First-principles data

| Compound | Space group | System | Theory | Remark | Result |
|---|---|---|---|---|---|
| Ta5Mo3 | C2/m | - | r2SCAN meta-GGA | - | density of states within about 0.4 eV of the Fermi level 0.775 states/eV per atom |
| SrRhZnIn | R3m | neutral In-on-Rh antisite, 32-atom cell | HSE06 hybrid DFT | doubtful: the average over energy may be far from the value at the Fermi level itself, and can even change the other way | density of states within about 0.4 eV of the Fermi level 0.456 states/eV per atom |
| BaSr4O5 | C2/m | (010) surface, 7.3 Å film | DFT (PBEsol) | - | electron affinity 1.2 eV |
| ZrTi2N3 | P-3m1 | Pb replacing Zr, 1 in 8 | r²SCAN+rVV10 | - | density of states within about 0.4 eV of the Fermi level 0.380 states/eV per atom |
| BaNi2As2O8 | R-3 | Al replacing Ni, 1 in 8 | DFT (PBEsol) | - | substitution energy -4.6 eV |
| Hf6Co4Cu5Au | Amm2 | - | DFT (PBEsol) | - | volume 15 Å³ per atom |
| ordered GaTe0.375Se0.125S0.5 | P1 | neutral Te self-interstitial, 32-atom cell | r²SCAN+D3(BJ) | - | largest shift of a host atom 0.642 Å |
| SrSn2As2 | R-3m | (11-20) slab, 6.3 Å film | HSE06 hybrid DFT | - | ionization potential 4.1 eV |